{"formula": "GaAl5SbAs5", "sg": "P3m1", "case": "-1.5% biaxial strain in the (0001) plane", "xc": "TPSSh", "calculated Eg^dir [eV]": 0.960, "total energy per atom referenced to zero strain [meV/atom]": 5.566, "mean biaxial stress (tension positive) [GPa]": -2.452}
{"formula": "Cs₂KZrOCl₅", "sg": "No. 107", "xc": "evGW0@PBEsol", "calculated Eg^dir [eV]": 7.000}
{"formula": "CdI2-type SiS2", "sg": "P-3m1", "case": "+2.4% shear strain between [11-20] and [0001]", "xc": "DD-r2SCANH", "calculated Eg^dir [eV]": 3.136}
{"formula": "Cd₂Sn₂As₂BiSb", "sg": "No. 5", "xc": "HISS", "calculated Eg^dir [eV]": 0.233}
{"formula": "Mg₂VN₃", "sg": "No. 15", "xc": "rev-vdW-DF2", "calculated Eg^dir [eV]": 0.849}
{"formula": "CrVO4-type InVO₄", "case": "+0.8% uniaxial strain along [100]", "xc": "r2SCAN", "calculated Eg^dir [eV]": 3.580}
{"formula": "Na₂SrSbH", "sg": "No. 123", "xc": "MN12-SX", "calculated Eg^dir [eV]": 1.936}
{"formula": "CNH6F", "sg": "R3m", "case": "+1.5% biaxial strain in the (0001) plane", "xc": "PBEsol+D3(BJ)", "calculated Eg^dir [eV]": 6.772}